Calculated properties

Crystal; Space group; Theory; Theoretical band gap [eV]
Pb2ZrSnO6; P4mm; HSE06@PBE; 3.44
ScAlN₂; R3̄m; GW (G0W0 from PBEsol); 2.00